Calculated properties

* sublimation 1/2 Ti2(C8H14NO2)2(OiPr)6(s) → TiC17H35NO5(g) (C8H14NO2 has SMILES COCCN=C(C)C=C(C)[O-]), molecular crystal, P-1, Z = 1 per primitive cell, hypothetical packing taken from the Zr analogue: rev-vdW-DF2 (remark: this method missed its lab check on differences between like compounds; this functional's sublimation energies depend on the pseudopotentials) static sublimation energy (no vibrations) 137.8 kJ/mol, sublimation enthalpy at 298 K 132.9 kJ/mol
* amorphous In-Ga oxide (In:Ga = 3:1), In atom (bonded to 6 O; 3.73 Å from the defect) at an O vacancy holding two H (charge 0; as two H on metals; the missing O was bonded to 4 In; nearest metals In at 2.2 Å, In at 2.2 Å, In at 2.2 Å, In at 2.4 Å and In at 3.7 Å): HSE06 on r2SCAN geometries (remark: such values missed their lab check, which had only other elements; a learned potential made the glass) quadrupole coupling C_Q of ¹¹⁵In 114 MHz
* GaF3(01-12) with an extra GaF3 formula unit, reaction Ga* + 3 F* + HBr(g) → GaF2Br(g) + HF(g) at the added Ga atom (originally bonded to 6 F), 2.01 nm² slab cell: RPBE//r2SCAN+rVV10 (remark: r2SCAN+rVV10 missed its lab check on which materials etch) overall reaction energy per atom removed 0.39 eV
* amorphous InGaZnO4 of low density (5.53 g/cm³), O atom (bonded to 2 In and 1 Zn; 2.38 Å from the defect) at an O vacancy holding one H (charge -1; as H on metal; the missing O was bonded to 3 In and 1 Zn; nearest metals Zn at 2.1 Å, In at 2.3 Å, In at 2.5 Å, In at 2.5 Å and In at 2.8 Å): HSE06 on r2SCAN geometries (remark: such values missed their lab check; a learned potential made the glass; it may ionize in a larger cell; metals trap two of the electrons, and in HSE06 such forms are almost never as stable as charge +1) quadrupole coupling C_Q of ¹⁷O 3.01 MHz
* a free-standing (100) film of 6 cation layers cut from antipolar orthorhombic (Pbca) HfO2, indexed on a 10.0 × 5.2 × 5.0 Å cell, with 1 × (3 O replaced by 2 N) on each face per 26 Å² cell: LDA on r2SCAN+rVV10 geometries (remark: not checked against measurements; the bare film is only metastable) energy change from the bare film (per 3 O replaced by 2 N, taking up NH3 and giving off H2O, negative if favorable) 5.145 eV
* InAs in F-43m, in shear on (110) along [1-10], other stresses relaxed: PBEsol true shear stress (at 21% shear strain) 2.98 GPa, true shear stress (at 24.5% shear strain) 3.26 GPa, true shear stress (at 28% shear strain) 3.48 GPa, true shear stress (at 31.5% shear strain) 3.59 GPa, true shear stress (at 35% shear strain) 3.58 GPa, true shear stress (at 38.5% shear strain) 3.52 GPa
* shorted capacitor of tetragonal (P4mm) PbZr0.5Ti0.5O3 (001) between Ru(0001) electrodes, 11 cation planes thick, ending in PbO, ordered alloy, hcp Ru strained to fit the film, single domain, planes counted from the interface that the polarization points away from: r2SCAN+rVV10 (remark: not checked against measurements; an interface reacted) mean cation Bader charge in cation plane 7 1.39 e, mean cation Bader charge in cation plane 8 2.45 e, mean cation Bader charge in cation plane 9 1.39 e, mean cation Bader charge in cation plane 10 2.45 e, mean cation Bader charge in cation plane 11 0.91 e
* Si-terminated MoSi2(10-11) slab (hexagonal bulk structure) with SiI3 adsorbed: optB88-vdW//rev-vdW-DF2 (remark: the same calculation in rev-vdW-DF2 missed its lab check; the surface itself rearranges; an adsorbate has partly split) formation energy (against HI(g), SiH4(g) and H2(g)) -3.57 eV
* interstitial Ga near the a-HfO2/a-InGaZn4O7 interface, 4.0 Å into the amorphous InGaZn4O7 from interface 2, bonded to 5 O at charge +3: HSE06 (remark: one site in one model) net spin moment (charge state +3) 0.00 μB, length of the Ga atom's shortest bond, to O (charge state +3) 1.891 Å, intrinsic atomic orbital (IAO) charge of the Ga atom (charge state +3) 0.93 e
* zinc blende GaP, Hf_Ga, charge 0, spin 1/2, about D2 symmetry, nucleus: P with 3 Ga at 2.35 to 2.36 Å and 1 Hf at 2.49 Å, 2.49 Å from the atom with the most spin, mean of 4 alike: HSE06 (remark: the isotropic part lacks core polarization) isotropic ³¹P hyperfine coupling a -49.2 MHz, axial ³¹P hyperfine coupling b (A∥ = a + 2b) 1.84 MHz
* NbC in Fm-3m, silver diffusion by exchange with a vacancy, substitutional on the Nb site, paired with V_Nb: optB86b-vdW on r2SCAN geometries (remark: the same calculation in r2SCAN missed its lab check; an upper bound) activation energy of diffusion at a fixed vacancy concentration 3.31 eV
* F_N near the Si3N4/GaN polar-face interfaces, 6.1 Å deep in GaN, interface 1, Ga-face (0001) GaN/Si3N4: r2SCAN (remark: one site in one model; the same calculation in HSE06 missed its lab check) transition level above valence band of GaN (+2/0) 2.02 eV
* W_Ga-H complex near the a-HfO2/a-InGaZnO4 interface, within non-crystalline InGaZnO4, 1.4 Å from interface no. 1: HSE06 (remark: one site in one model; this method missed its lab check) isotropic W-183 hyperfine coupling of the atom with the most spin (charge state 0) -155.6 MHz
* diamond(111), with one H on each top C atom, after adsorbing 6.8 HF per nm², 0.88 nm² slab cell: HSE06//r2SCAN+rVV10 (remark: a rebuilt layer, which a real surface needn't reach; r2SCAN+rVV10 missed its lab check on level shifts) highest occupied level of the slab's upper half (relative to vacuum) -5.25 eV, lowest unoccupied level of the slab's upper half (relative to vacuum) -1.04 eV
* B4 ZnO, Cu_Zn–Mg_Zn center, charge +1, spin 1, about C1 symmetry, nucleus: O with 1 Cu at 1.90 Å and 3 Zn at 2.04 to 2.05 Å, 1.9 Å from the atom with the most spin: HSE06 net p spin on the atom (in its PAW sphere) 0.236 electrons
* H/Ru(10-11) penetration TS, end states: most stable surface site and most stable subsurface site down to 2.15 Å, moving atom: the most weakly adsorbed of 7 H per cell (10.6 nm⁻²), others remain adsorbed: rev-vdW-DF2 (remark: the saddle leads to a state with another adatom moved) largest displacement of a host atom (in the cell, from all its H atoms together) 0.23 Å, strain energy of the host lattice (in the cell, from all its H atoms together) 0.46 eV
* the reaction Si3H8* → SiH3SiH2* + SiH3* on Ni-terminated δ-Ni2Si(100) (axes b < a < c) precovered with 2.9 CH2CHCH2 per nm², 1.05 nm² cell: rev-vdW-DF2 (remark: this method missed its lab check on clean surfaces' barriers; the layer rearranges into a higher form than its reference, and a lower one may exist) energy of the transition state relative to the gas-phase reactant -1.45 eV
* WF6(ads) on clean Nb(110), coverage 0.81 per nm², reacted: split into WF4 (on Nb) and 2 × F (on Nb), 2 W-F bonds opened: rev-vdW-DF2 (remark: the same calculation in r2SCAN+rVV10 missed its lab check; other products may be lower) reactive adsorption energy from the gas (negative if exothermic) -5.15 eV
* fluorinated α-Al2O3(0001) (15.3 bridging F/nm²) after adsorption of 5.8 HF/nm², 1.37 nm² slab cell: r2SCAN+rVV10 (remark: a rebuilt layer, which a real surface needn't reach) number of broken back bonds in the cell 11
* rhombohedral LaAlO3 in R-3c, H_i–H_i center, q = +2, point group Ci: RPBE at r2SCAN's lattice bond length H-O (the 2nd shortest at the defect) 0.987 Å, distance H···O (to the nearest acceptor that the other of the defect's two H faces) 1.827 Å, bond length H-O (the shortest at the defect) 0.987 Å, distance H···O (to the nearest acceptor that one of the defect's two H faces) 1.825 Å
* hydroxylated β-Ga2O3(010) surface with 5.8 terminal and 5.8 bridging OH groups per nm², C atom (in C2H5O; bonded to 2 H, O and C) of the adsorbed product of the step OH* + EtOH → OEt* + H2O, at a coverage of 0.73/nm²: PBEsol ΔSCF on r2SCAN+rVV10 geometries (remark: not checked against measurements; the product may have lower forms) core-level C 1s binding-energy shift (relative to C bonded to 2 H, O and C in gaseous EtOH) -1.50 eV
* reaction Ir(PF3)* → Ir* + PF3* on Si-terminated IrSi(011) (axes b < a < c) precovered with 10.2 P per nm², slab cell with a surface area of 1.57 nm²: harmonic transition-state theory on rev-vdW-DF2 (remark: this method missed its lab check on clean surfaces' barriers; the surface itself rearranges; the layer rearranges into a higher form than its reference, and a lower one may exist; an adsorbed state may be short-lived) log10 of the backward rate constant in s⁻¹ (300 °C, per site at unit coverages) 10.9
* amorphous Ga-Zn-O with Ga:Zn = 1:2, Zn atom (bonded to 4 O at 1.97 to 2.10 Å), quenched structure 7, no defects: r2SCAN with semicore states (remark: such values missed their lab check; a learned potential made the glass) quadrupole coupling C_Q of ⁶⁷Zn 46.6 MHz
* Hf0.75Zr0.25O2 with the monoclinic P21/c structure and 6.25% cationic substitution by Ti, 0 GPa, Hf23Zr7Ti2O64 quasirandom supercell, single configuration: LDA (remark: not checked against measurements) shortest edge of the pseudocubic cell 5.042 Å, middle edge of the pseudocubic cell 5.130 Å, longest edge of the pseudocubic cell 5.214 Å